Calculated properties

compound	symmetry	case	theory	remark	surface energy γ [J m⁻²]
Au1 Co1 Cu4 Sn6 (10-10)	P-3m1	3.5 Å thick layer	HISS	doubtful: it includes the strain energy of another functional's geometry	0.56
Nb2 Ta1 W8 (001)	C2/m	20.6 Å thick layer	DFT-HSE06	doubtful: it includes the strain energy of another functional's geometry	3.84
Pb3 S5 Sn2 (100)	C2/m	10.6 Å thick layer	DFT-r2SCAN	-	0.41
Ir1 Ni1 Y2 (100)	P2_1/m	15.6 Å thick layer	DFT-HSE06	doubtful: it includes the strain energy of another functional's geometry	0.96
Hg1 S1 Se1 Zn1 (11-20)	R3m	6.0 Å thick layer	DFT-r2SCAN	-	0.26
Au4 Cu5 Zn1 (110)	C2/m	11.2 Å thick layer	DFT-PBEsol	-	1.55
Co1 Ge1 V1 (010)	Pnma	5.5 Å thick layer	DFT-PBEsol	-	2.64
Ge1 Pd2 Si1 (110)	P4mm	19.3 Å thick layer	PET-MAD-S 1.6 (machine-learned potential)	-	0.70